Q: What does r²SCAN + spin-orbit coupling give for SrYbH2Cl2 (P4mm, #99)?
A: The energy separation of the spin-split valence bands is 18 meV, the SOC-induced conduction-band spin splitting is 7 meV and the conduction-band spin-splitting coefficient α is 0.17 eV Å.